LAK run on monoclinic SiGeP2O [P21], biaxially strained by +1% in the (010) plane finished: computed electronic band gap = 1.86 eV
LDA run on trigonal TaNbVN3 [P3m1], +2% [1-100] uniaxial strain finished: lattice parameter along the a axis = 2.897 Å, cell length c = 8.285 Å, density = 10.25 g/cc, average nearest-neighbor distance = 2.137 Å, shortest V–neighbor distance in the first coordination shell = 2.086 Å, distance from V to its farthest first-shell neighbor = 2.117 Å
LDA run on trigonal ordered GaSe0.75S0.25 [P3m1], strained +2.4% in shear between [11-20] and [0001] finished: hole conductivity effective mass (directional harmonic mean) = 0.263 m_0
GW (G0W0@PBE) run on HfSiO4 [Cmmm] finished: computed electronic band gap = 3.69 eV; vs experiment: HfSiO4 (amorphous): band gap 6.0 eV
PBE+U run on ZrSiO4 [C2] (remark: doubtful) finished: hole conductivity effective mass (directional harmonic mean) = 2.224 m_0
MACE-MPA-0 (machine-learned potential) run on tetragonal ZrSiO [P4/nmm] finished: average volume per atom = 13.3 Å³ per atom
PBE+U run on tetragonal Na4CuNiF8 [I4/mcm] finished: magnetic moment per atom = 0.21 μB per atom
PBE+rVV10L run on cubic YFeNi4C8 [F-43m] finished: density of states within about 0.4 eV of the Fermi energy = 0.442 states/eV per atom